First-principles data

r2SCAN meta-GGA gives Ruddlesden–Popper Nb2SrLi2O7 (space group #139) (+1% biaxial strain parallel to (001)) a total energy per atom referenced to zero strain of 2.412 meV/atom and an average in-plane stress (tensile positive) of 3.423 GPa.
PET-OMat-S (machine-learned potential) gives Ga2Ni3Sc (space group #194) (uniaxially strained by -3% along [0001], zero transverse strain) a total energy per atom referenced to zero strain of 7.508 meV/atom and an axial stress under uniaxial loading (tensile positive) of -6.036 GPa.
BEEF-vdW predicts that BiInHg2Sr (space group #12) (+1% biaxial strain parallel to (010)) has a total energy per atom referenced to zero strain of 0.659 meV/atom and an average in-plane stress (tensile positive) of 0.305 GPa.
MACE-MPA-0 (machine-learned potential) predicts that AlSiSb (space group #156) (+1.5% biaxial strain parallel to (11-20)) has a total energy per atom referenced to zero strain of 3.862 meV/atom and an average in-plane stress (tensile positive) of 1.529 GPa.
PET-MAD-S 1.6 (machine-learned potential) gives Ni2Ir2Ge3Si (space group #6) (+3% biaxial strain parallel to (010)) a total energy per atom referenced to zero strain of 17.88 meV/atom and an average in-plane stress (tensile positive) of 6.313 GPa.
r2SCAN meta-GGA predicts that AlGa2In5N8 (space group #156) ([1-100]–[11-20] shear strain: +2.25%) has a total energy per atom referenced to zero strain of 1.531 meV/atom and a shear stress σs of 1.562 GPa.
DFT-LDA predicts that Al3Ni (space group #47) (+1.6% biaxial strain parallel to (001)) (remark: doubtful) has a total energy per atom referenced to zero strain of 2.248 meV/atom.
r2SCAN meta-GGA predicts that CoRhSr2Si2 (space group #115) (+3.6% equibiaxial strain in (001), other strain components zero) (remark: doubtful) has a total energy per atom referenced to zero strain of 29.28 meV/atom.
DFT (PBEsol) predicts that PbO2 (space group #62) (-0.75% biaxial strain parallel to (010)) has a total energy per atom referenced to zero strain of 1.041 meV/atom and an average in-plane stress (tensile positive) of -1.347 GPa.
PET-OMAD-S (machine-learned potential) gives IrTi2 (space group #227) (+2.4% biaxial strain parallel to (111)) a total energy per atom referenced to zero strain of 11.89 meV/atom and an average in-plane stress (tensile positive) of 4.867 GPa.
DFT (PBEsol) gives Si2N2O (space group #36) ([100]–[001] shear strain: +3.6%) a total energy per atom referenced to zero strain of 2.739 meV/atom and a shear stress σs of 2.009 GPa.
DFT (PBEsol) gives Hg3ZnS2Te2 (space group P3m1) (+1.2% biaxial strain in the (0001) plane) a total energy per atom referenced to zero strain of 2.001 meV/atom and an average in-plane stress (tensile positive) of 0.999 GPa.
PET-OMat-S (machine-learned potential) gives Tl3RbCs2I6 (space group #12) (-2.4% biaxial strain parallel to (001)) a total energy per atom referenced to zero strain of 2.264 meV/atom and an average in-plane stress (tensile positive) of -0.295 GPa.
r2SCAN meta-GGA predicts that K4OBr2 (space group #139) (+3% axial strain in the [110] direction) has a total energy per atom referenced to zero strain of 1.792 meV/atom and an axial stress under uniaxial loading (tensile positive) of 0.651 GPa.
DFT (PBEsol) predicts that Cd2SeTe (space group #156) ([0001]–[11-20] shear strain: +3%) has a total energy per atom referenced to zero strain of 1.025 meV/atom and a shear stress σs of 0.352 GPa.
PET-OMAD-S+D3(BJ) (machine-learned potential) predicts that BiAs7S12 (space group #6) (+1.6% equibiaxial strain in (010), other strain components zero) has a total energy per atom referenced to zero strain of 2.331 meV/atom and an average in-plane stress (tensile positive) of 1.101 GPa.
rev-vdW-DF2 gives Li2TeCl6 (space group P-31m) (+3% uniaxial strain along [1-100]) a total energy per atom referenced to zero strain of 2.308 meV/atom and an axial stress under uniaxial loading (tensile positive) of 1.025 GPa.
rSCAN predicts that γ-ZrH (space group #131) (+1.6% equibiaxial strain in (001), other strain components zero) has a total energy per atom referenced to zero strain of 4.941 meV/atom and an average in-plane stress (tensile positive) of 3.914 GPa.
DFT-LDA gives SnGe2SeTe2 (space group #8) (+1.5% axial strain in the [010] direction) a total energy per atom referenced to zero strain of 1.311 meV/atom and an axial stress under uniaxial loading (tensile positive) of 1.073 GPa.
r2SCAN meta-GGA predicts that Bi2ScSeS3Cl (space group #8) (+1.5% biaxial strain parallel to (001)) has a total energy per atom referenced to zero strain of 3.223 meV/atom and an average in-plane stress (tensile positive) of 1.429 GPa.
vdW-DF3-opt2 predicts that Ru2Ba2AsPF2 (space group #74) ([100]–[001] shear strain: +1.5%) has a total energy per atom referenced to zero strain of 0.551 meV/atom and a shear stress σs of 0.589 GPa.
r2SCAN meta-GGA gives GaAlBi2 (space group Pmm2) (+3% biaxial strain in the (001) plane) (remark: doubtful) a total energy per atom referenced to zero strain of 11.44 meV/atom.
MACE-MPA-0 (machine-learned potential) predicts that GaInSc2O6 (space group #146) (uniaxially strained by +1.5% along [11-20], zero transverse strain) has a total energy per atom referenced to zero strain of 2.299 meV/atom and an axial stress under uniaxial loading (tensile positive) of 4.107 GPa.
revTPSS predicts that RuAl2 (space group I4/mmm) (+1% uniaxial strain along [001]) has a total energy per atom referenced to zero strain of 0.904 meV/atom and an axial stress under uniaxial loading (tensile positive) of 2.142 GPa.
r2SCAN meta-GGA gives TaSr2NO3 (space group #71) (-1.5% biaxial strain parallel to (001)) a total energy per atom referenced to zero strain of 7.605 meV/atom and an average in-plane stress (tensile positive) of -5.454 GPa.
MACE-MPA-0 (machine-learned potential) gives Pb3STeSe (space group #12) (-1.2% biaxial strain parallel to (100)) a total energy per atom referenced to zero strain of 1.491 meV/atom and an average in-plane stress (tensile positive) of -0.645 GPa.
PET-OMat-S (machine-learned potential) predicts that Ga2Al2N3As (space group #156) (uniaxially strained by -3.6% along [0001], zero transverse strain) has a total energy per atom referenced to zero strain of 15.22 meV/atom and an axial stress under uniaxial loading (tensile positive) of -10.25 GPa.
DFT (PBEsol) gives TlC4O2F2 (space group P-1) (-1.5% uniaxial strain along [010]) a total energy per atom referenced to zero strain of 0.169 meV/atom and an axial stress under uniaxial loading (tensile positive) of -0.177 GPa.
DFT (PBEsol) gives ilmenite SnCdO3 (-1% axial strain in the [11-20] direction) a total energy per atom referenced to zero strain of 0.668 meV/atom and an axial stress under uniaxial loading (tensile positive) of -1.632 GPa.
PET-OMat-S (machine-learned potential) predicts that TaTiRuO6 (space group #102) (-0.5% biaxial strain parallel to (001)) has a total energy per atom referenced to zero strain of 0.568 meV/atom and an average in-plane stress (tensile positive) of -1.615 GPa.
MACE-MPA-0 (machine-learned potential) gives corundum-type Ga2O3 (+2.4% equibiaxial strain in (10-10), other strain components zero) a total energy per atom referenced to zero strain of 14.53 meV/atom and an average in-plane stress (tensile positive) of 9.206 GPa.
MACE-MPA-0 (machine-learned potential) predicts that Mn3Si (space group #225) (-0.5% biaxial strain parallel to (001)) has a total energy per atom referenced to zero strain of 0.356 meV/atom and an average in-plane stress (tensile positive) of -1.054 GPa.